La2 O12 Sr2 W2 Zn1 (R-3); HSE03; computed energy band gap: 4.5 eV